DFT results

[r2SCAN+rVV10] LiF(100) slab, ligand transfer F* + AlCl(CH3)2 → CH3* + AlFCl(CH3), which hands CH3 to a top Li atom (originally bonded to 5 F), 1.18 nm² cell: C-Li separation at the saddle point (bond formed in the reaction) = 2.79 Å, Al-F separation at the saddle point (bond formed in the reaction) = 1.88 Å, r(Al-C) at the TS, bond broken = 2.58 Å, r(F-Li) at the TS, bond broken = 4.59 Å, lower bound for the TS imaginary mode (magnitude) = 183 cm^-1